Computed values

V₈NbZr₃ (R3m)
functional: r²SCAN
ΔH_f: 0.0 eV atom⁻¹